Simulation summary

## O vacancy near the interface of SiO2 on Si3N4 (model 2), interface 1, depth 0.6 Å into a-SiO$_2$, 2 silicon neighbors
r2SCAN results
remark: one site in one model; shallow levels aren't counted
stable defect charge at E$_F$ − E$_V$ = 0, with E$_V$ that of a-Si$_3$N$_4$: 2 e
q(E$_F$ = E$_{CBM}$), a-Si$_3$N$_4$: -1 e